r2SCAN run on non-crystalline InGaZnO4, In atom (bonded to 6 O; 3.63 Å from the defect) at an O vacancy holding one H (charge -1; as H on metal; the missing O was bonded to 1 In and 3 Ga; nearest metals Ga at 2.0 Å, Ga at 2.2 Å, Ga at 2.5 Å, In at 2.5 Å and In at 2.9 Å) (remark: not checked against measurements; a learned potential made the glass; metals trap two of the electrons, and in HSE06 such forms are almost never as stable as charge +1; without the cell's charged background, about 0.2 eV higher per unit of positive charge; with the core hole its sign may differ) finished: initial-state In 1s binding-energy shift (relative to its element's mean in the defect-free film) = -0.62 eV, initial-state In 1s binding-energy shift (relative to the same atom without the defect) = 0.03 eV
r2SCAN run on amorphous In-Ga-Zn oxide (In:Ga:Zn = 4:2:3), In atom (bonded to 4 O and 1 H; to 6 O without the defect; 2.16 Å from the defect) at an O vacancy holding two H (charge +2; as one H on metal and a hydroxyl; the missing O was bonded to 4 In; nearest metals In at 2.1 Å, In at 2.3 Å, In at 2.6 Å, In at 2.6 Å and In at 3.3 Å) (remark: not checked against measurements; a learned potential made the glass; without the cell's charged background, about 0.2 eV higher per unit of positive charge; with the core hole its sign may differ) finished: initial-state In 1s binding-energy shift (relative to its element's mean in the defect-free film) = 0.05 eV, initial-state In 1s binding-energy shift (relative to the same atom without the defect) = 0.80 eV
r2SCAN run on non-crystalline In2O3, In atom (bonded to 6 O; 3.89 Å from the defect) at an O vacancy (charge +2; the missing O was bonded to 4 In; nearest metals In at 2.5 Å, In at 2.6 Å, In at 2.6 Å, In at 2.8 Å and In at 3.3 Å) (remark: not checked against measurements; a learned potential made the glass; without the cell's charged background, about 0.2 eV higher per unit of positive charge; with the core hole its sign may differ) finished: initial-state In 1s binding-energy shift (relative to its element's mean in the defect-free film) = -0.34 eV, initial-state In 1s binding-energy shift (relative to the same atom without the defect) = -0.19 eV